Calculated properties

Calculations on a freestanding 1.22-nm-thick (100)-oriented thin film of PtAl in P213, #198 (10 atomic planes, top and bottom Al/Pt-terminated and truncated 0.92 Å above the next Al/Pt plane, ordered O adatoms on the top face at a coverage of 4.2 nm⁻², 300 K, in-plane transport along the less conducting <100> axis) with DFT (r2SCAN) (remark: not checked against measurements) yield a ballistic conductance per unit width at E − E_F = -0.2 eV of 4.44 G₀/nm, a ballistic conductance per unit width at E − E_F = -0.1 eV of 4.02 G₀/nm, a ballistic conductance per unit width at E − E_F = +0.1 eV of 2.91 G₀/nm and a ballistic conductance per unit width at E − E_F = +0.2 eV of 3.04 G₀/nm. Calculations on a free-standing 1.9 nm thick (10-10) film of Pt2Al3 in P-3m1 (16 atomic layers, both faces Al-terminated, 300 K, current along [1-210]) with PBEsol on rescaled r2SCAN geometries (remark: not checked against measurements) yield a ballistic conductance per unit width at E − E_F = -0.2 eV of 11.0 G₀/nm, a ballistic conductance per unit width at E − E_F = -0.1 eV of 10.3 G₀/nm, a ballistic conductance per unit width at E − E_F = +0.1 eV of 8.75 G₀/nm and a ballistic conductance per unit width at E − E_F = +0.2 eV of 8.67 G₀/nm. With DFT (r2SCAN), we obtain for a freestanding 1.17-nm-thick (001)-oriented thin film of MoSi2 (molybdenum disilicide) in I4/mmm, #139 (9 atomic planes, both sides ending in Si 1.29 Å above the adjacent Mo plane as cut, ordered N overlayer adsorbed on the upper side at 9.7 atoms nm⁻², current in the [110] direction at 300 K) (remark: not checked against measurements) a ballistic conductance per unit width at E − E_F = -0.2 eV of 4.84 G₀/nm, a ballistic conductance per unit width at E − E_F = -0.1 eV of 5.32 G₀/nm, a ballistic conductance per unit width at E − E_F = +0.1 eV of 6.92 G₀/nm and a ballistic conductance per unit width at E − E_F = +0.2 eV of 7.18 G₀/nm. With DFT (r2SCAN), we obtain for a freestanding 1.16-nm-thick (111)-oriented thin film of TaC (tantalum carbide) in Fm-3m, #225 (9-atomic-layer slab, Ta termination on both surfaces, 300 K, current ∥ [10-1]) (remark: not checked against measurements) a ballistic conductance per unit width G/W of 6.59 G₀/nm, a ballistic conductance normalised to cross-sectional area of 0.440 ×10¹⁵ S/m², a ratio of ballistic conductance per cross-sectional area to that of the bulk of 0.410 and a conductivity ratio σ/σ_bulk assuming equal, constant relaxation times of 0.173. With PBEsol + non-self-consistent spin-orbit coupling on rescaled r2SCAN geometries, we obtain for a freestanding 1.1-nm-thick (110)-oriented thin film of Os2Al3 in I4/mmm, #139 (5-atomic-layer film with current flowing along [1-1-1] at 300 K) (remark: not checked against measurements) a ballistic conductance per unit width G/W of 5.37 G₀/nm, a ballistic conductance normalised to cross-sectional area of 0.379 ×10¹⁵ S/m², a ratio of ballistic conductance per cross-sectional area to that of the bulk of 1.32 and a conductivity ratio σ/σ_bulk assuming equal, constant relaxation times of 0.787. Calculations on a freestanding 0.62-nm-thick (010)-oriented thin film of TiSi2 (titanium disilicide) in Fddd, #70 (a < b < c, 9 atomic layers thick, both surfaces Si-terminated and cut 0.72 Å above the next Ti layer, ordered H adlayer of 4.9 atoms/nm² on the top surface, transport along [100] at 300 K) with PBEsol on rescaled r2SCAN geometries (remark: not checked against measurements) yield a ballistic conductance per unit width at E − E_F = -0.2 eV of 2.87 G₀/nm, a ballistic conductance per unit width at E − E_F = -0.1 eV of 2.53 G₀/nm, a ballistic conductance per unit width at E − E_F = +0.1 eV of 3.14 G₀/nm and a ballistic conductance per unit width at E − E_F = +0.2 eV of 4.89 G₀/nm. Calculations on a freestanding 0.57-nm-thick (110)-oriented thin film of CuAl2 (copper dialuminide) in I4/mcm, #140 (5 atomic planes, both surfaces truncated at the Al plane 1.35 Å above the next Al plane, ordered array of 4.9 Cl adatoms per nm² on the upper surface, current in the [001] direction at 300 K) with DFT (r2SCAN) (remark: not checked against measurements) yield a ballistic conductance per unit width at E − E_F = +0.2 eV of 3.03 G₀/nm. Calculations on a free-standing 1.31 nm thick (0001) film of TaSi2 in P6222 (6 atomic layers, 300 K, current along [10-10]) with PBEsol on rescaled r2SCAN geometries (remark: not checked against measurements) yield a ballistic conductance per unit width G/W of 9.29 G₀/nm, a ballistic conductance normalised to cross-sectional area of 0.551 ×10¹⁵ S/m², a ratio of ballistic conductance per cross-sectional area to that of the bulk of 1.53 and a conductivity ratio σ/σ_bulk assuming equal, constant relaxation times of 1.14. With RPBE on rescaled r2SCAN geometries, we obtain for a free-standing 0.19 nm thick (100) film of Mo3Al in Pm-3n (1 atomic layer, both faces Al/Mo-terminated, 300 K, current along the less conductive in-plane <100> axis) (remark: not checked against measurements; functionals differ widely on its moments) a ballistic conductance per unit width at E − E_F = +0.1 eV of 2.49 G₀/nm and a ballistic conductance per unit width at E − E_F = +0.2 eV of 3.71 G₀/nm. With RPBE on rescaled r2SCAN geometries, we obtain for a free-standing 0.57 nm thick (001) film of TaP in I41md (4 atomic layers, unlike faces with the top one Ta-terminated, with 9 O atoms/nm² adsorbed in an ordered layer on the top face, 300 K, current along the less conductive in-plane <100> axis) (remark: not checked against measurements) a ballistic conductance per unit width G/W of 2.91 G₀/nm, a ballistic conductance normalised to cross-sectional area of 0.393 ×10¹⁵ S/m², a ratio of ballistic conductance per cross-sectional area to that of the bulk of 7.78 and a conductivity ratio σ/σ_bulk assuming equal, constant relaxation times of 6.86. Calculations on a freestanding 0.64-nm-thick (110)-oriented thin film of AuAl2 (purple plague) in Fm-3m, #225 (3-atomic-layer film with current flowing along [1-10] at 300 K) with PBEsol + non-self-consistent spin-orbit coupling on rescaled r2SCAN geometries (remark: not checked against measurements) yield a ballistic conductance per unit width G/W of 5.64 G₀/nm, a ballistic conductance normalised to cross-sectional area of 0.687 ×10¹⁵ S/m², a ratio of ballistic conductance per cross-sectional area to that of the bulk of 1.03 and a conductivity ratio σ/σ_bulk assuming equal, constant relaxation times of 0.773. Calculations on a freestanding 2.91-nm-thick (110)-oriented thin film of OsSi (osmium monosilicide) in Pm-3m, #221 (14-atomic-layer film with current flowing along [1-10] at 300 K) with PBEsol + non-self-consistent spin-orbit coupling on rescaled r2SCAN geometries (remark: not checked against measurements) yield a ballistic conductance per unit width at E − E_F = -0.2 eV of 15.9 G₀/nm, a ballistic conductance per unit width at E − E_F = -0.1 eV of 13.3 G₀/nm, a ballistic conductance per unit width at E − E_F = +0.1 eV of 10.3 G₀/nm and a ballistic conductance per unit width at E − E_F = +0.2 eV of 10.7 G₀/nm. With RPBE on rescaled r2SCAN geometries, we obtain for a freestanding 0.61-nm-thick (111)-oriented thin film of CoSi2 (cobalt disilicide) in Fm-3m, #225 (6 atomic planes, both sides ending in Si 0.77 Å above the adjacent Co plane as cut, ordered F overlayer adsorbed on the upper side at 8.2 atoms nm⁻², current in the [1-21] direction at 300 K) (remark: not checked against measurements) a ballistic conductance per unit width at E − E_F = +0.1 eV of 3.84 G₀/nm and a ballistic conductance per unit width at E − E_F = +0.2 eV of 4.32 G₀/nm. With DFT (r2SCAN), we obtain for a freestanding 0.47-nm-thick (112)-oriented thin film of Al3Hf in I4/mmm, #139 (D0₂₂ structure, 2 atomic layers, 300 K, current along [11-1]) (remark: not checked against measurements) a ballistic conductance per unit width G/W of 2.19 G₀/nm, a ballistic conductance normalised to cross-sectional area of 0.361 ×10¹⁵ S/m², a ratio of ballistic conductance per cross-sectional area to that of the bulk of 0.744 and a conductivity ratio σ/σ_bulk assuming equal, constant relaxation times of 0.678. Calculations on a freestanding 0.66-nm-thick (101)-oriented thin film of Ru2Al3 in I4/mmm, #139 ([1-1-1] transport at 300 K, 11-atomic-layer slab with two Al-terminated surfaces, each cleaved 0.58 Å above the underlying Al layer) with PBEsol + non-self-consistent spin-orbit coupling on rescaled r2SCAN geometries (remark: not checked against measurements) yield a ballistic conductance per unit width G/W of 3.25 G₀/nm, a ballistic conductance normalised to cross-sectional area of 0.381 ×10¹⁵ S/m², a ratio of ballistic conductance per cross-sectional area to that of the bulk of 1.20 and a conductivity ratio σ/σ_bulk assuming equal, constant relaxation times of 1.07. Calculations on a freestanding 2.48-nm-thick (010)-oriented thin film of ZrSi2 (zirconium disilicide) in Cmcm, #63 (16 atomic layers thick, terminated on each side by Si 2.14 Å above the next Zr plane before relaxation, current in the [001] direction at 300 K) with PBEsol + non-self-consistent spin-orbit coupling on rescaled r2SCAN geometries (remark: not checked against measurements) yield a ballistic conductance per unit width G/W of 13.3 G₀/nm, a ballistic conductance normalised to cross-sectional area of 0.418 ×10¹⁵ S/m², a ratio of ballistic conductance per cross-sectional area to that of the bulk of 1.11 and a conductivity ratio σ/σ_bulk assuming equal, constant relaxation times of 0.956.